Q: What does r2SCAN give for GeLaRh [P2_1/c]?
A: The electronic density of states at the Fermi level N(EF) is 0.27 per eV per atom.

Task: estimate the r2SCAN result for As2CaMnNi [I-4m2].
Answer: electronic density of states at the Fermi level N(EF) 0.53 per eV per atom

Task: estimate the r2SCAN result for ScY3 [Pmm2].
Answer: electronic density of states at the Fermi level N(EF) 0.89 per eV per atom

Task: estimate the r2SCAN result for U2OsAl3 [P63/mmc].
Answer: electronic density of states at the Fermi level N(EF) 0.83 per eV per atom